Simulation summary

formula; space group; system; method; remark; E_surf [J/m²]
orthorhombic BaCaSi (101); Pnma; -; r2SCAN; -; 0.58
monoclinic Hf2Te (001); C2/m; -; r2SCAN; -; 0.61
orthorhombic K2Zn5As4 (111); Cmcm; -; r2SCAN; -; 0.47
PrPd2Si2; I4/mmm; (112) surface; r2SCAN; -; 1.36
monoclinic Ba2W2N5 (110); C2/m; -; r2SCAN; -; 0.80
rhombohedral LiMo6S8 (10-11); R-3; -; r2SCAN; -; 0.43
monoclinic ordered HgI1.5Br0.5 (20-3); Cm; -; r²SCAN+rVV10; -; 0.22
tetragonal Ti3Ge2 (211); P4/mbm; -; PBEsol; -; 1.91
HfSeS; P3m1; (0001) surface; r²SCAN+rVV10; -; 0.16
SrMg2Cu9; P63/mmc; (10-12) surface; r2SCAN; -; 1.28
orthorhombic Cd2ZnO3 (132); Imm2; -; r2SCAN; -; 0.95
Hf2AlN MAX phase; P63/mmc; (10-12) surface; PBEsol; -; 2.10
orthorhombic NaSr5Tl6 (121); Immm; -; r2SCAN; -; 0.59
orthorhombic Ca2HfO4 (010); Pbam; -; r2SCAN; -; 1.33
tetragonal Sc2Ir5B3 (111); P4/mbm; -; r2SCAN; perhaps lowered by a distortion; 1.91
orthorhombic SrSmGa3O7 (131); Cmm2; -; r2SCAN; -; 1.13
monoclinic ZrNi3Si2 (201); C2/m; NSP calculation; r2SCAN; -; 2.24
orthorhombic ordered In0.5Ga0.5O (121); Ima2; -; r2SCAN; -; 0.57
C54 titanium disilicide (311); Fddd; -; PBEsol; -; 2.00
hexagonal Hf3V2Ge3 (0001); P63/mcm; -; r2SCAN; -; 1.93
orthorhombic lanthanum dysprosium oxide (110); Pnma; -; r2SCAN; -; 1.32
orthorhombic CsCuZrSe3 (011); Cmcm; -; r2SCAN; -; 0.36
Zr3TaSi2; Fmm2; (001) surface; r2SCAN; -; 2.47
trigonal SrGaGeH (11-20); P3m1; -; r2SCAN; -; 0.85
HfNb2Re; Immm; (112) surface; r2SCAN; -; 2.42
tetragonal BaGe2P2 (110); P42mc; -; r²SCAN+rVV10; may be polar; 0.90
C54 titanium digermanide (001); -; -; r2SCAN; -; 1.65
Ni5B2; C2/c; (30-1) surface, no spin; PBEsol; -; 2.82
rhombohedral Bi3InSe6 (11-20); R3m; -; r²SCAN+rVV10; -; 0.58
tetragonal Te5O4F22 (100); I41/a; -; r²SCAN+rVV10; -; 0.12
orthorhombic SrAg2In2 (101); Pnma; -; r2SCAN; -; 0.78
rhombohedral Nb3Mo3AlSn (11-23); R3; -; r2SCAN; -; 2.48